| compound | symmetry | system | theory | lowest plasmon resonance energy (max-conductivity or avg. polarization) [eV] |
|---|---|---|---|---|
| PdSn2 | Fm-3m | wavelength: 633, thickness: 10 | r2SCAN, for the best-conducting or the mean polarisation | 13.35 |
| NiAs-type CuSn | P63/mmc | wavelength: 633, thickness: 10 | r2SCAN+rVV10, for the best-conducting or the mean polarisation | 14.60 |